DFT results

Fm-3m CaF2(111) on monolayer HfSe2
functional: r2SCAN+rVV10
remark: this method missed its lab check
ion-clamped dielectric constant of the film perpendicular to its plane: 2.21

film of rhombohedral LaAlO3 (01-12) on cubic Rh (100)
functional: r2SCAN+rVV10
remark: this method missed its lab check
ion-clamped dielectric constant of the film perpendicular to its plane: 4.44

film of orthorhombic LaYO3 (001) on cubic Mo (110)
functional: r2SCAN+rVV10
remark: this method missed its lab check
ion-clamped dielectric constant of the film perpendicular to its plane: 4.39

P3221 SiO2(10-10) on Fm-3m Rh(111)
functional: r2SCAN+rVV10
remark: this method missed its lab check
ion-clamped dielectric constant of the film perpendicular to its plane: 2.43

C2/c Ta2O5(111) on Fm-3m Ni(110)
functional: r2SCAN+rVV10
remark: this method missed its lab check
ion-clamped dielectric constant of the film perpendicular to its plane: 4.98

film of cubic LaAlO3 (110) (distorted by relaxation) on tetragonal RuO2 (100)
functional: r2SCAN+rVV10
remark: this method missed its lab check
ion-clamped dielectric constant of the film perpendicular to its plane: 4.46

film of monoclinic La2SiO5 (010) on cubic Pd (111)
functional: r2SCAN+rVV10
remark: this method missed its lab check
ion-clamped dielectric constant of the film perpendicular to its plane: 3.66

film of triclinic HfZrO4 (001) on tetragonal WSi2 (001)
functional: r2SCAN+rVV10
remark: this method missed its lab check
ion-clamped dielectric constant of the film perpendicular to its plane: 4.52